Simulation summary

P solute at the CSL-matched Rh(111)‖Ti(0001) interface, replacing rhodium 3.3 Å away from the interface, one solute atom every 1.00 nm², titanium strained 1.6% and 1.6% to fit a 16:13 ratio of surface cells at 13.9° rotation by r²SCAN (remark: not checked against measurements; an idealized interface, with no sites tried inside the Ti) → dopant or impurity segregation energy, bulk Rh substitutional site as zero (negative if trapped) -0.26 eV
Zn at the Σ3 (111)[1-10] symmetric tilt grain boundary in fcc Rh, one solute atom per 0.75 nm² by r²SCAN (remark: this method missed its lab check) → ΔE_seg for the most stable segregation site, bulk Rh substitutional reference (negative = attractive) -0.10 eV
Ru-doped Rh(111)/bcc Ta(110) coincidence interface, 1 solute per 0.75 nm², 6:5 surface unit cell match, twist angle 19.5°, Ta strain -0.4% and -2.4% by r²SCAN (remark: not checked against measurements; an idealized interface, with no sites tried inside the Ta) → ΔE_seg for the most stable segregation site, bulk Rh substitutional reference (negative = attractive) 0.06 eV
W at the coincidence-site interface joining Rh(111) to TiN(001), areal solute density 1/1.00 nm⁻², commensurate 16:11 surface cells, θ = 4.3°, ε(TiN) = 2.4%, -0.8% by r²SCAN (remark: not checked against measurements; an idealized interface, with no sites tried inside the TiN) → ΔE_seg for the most stable segregation site, bulk Rh substitutional reference (negative = attractive) -0.13 eV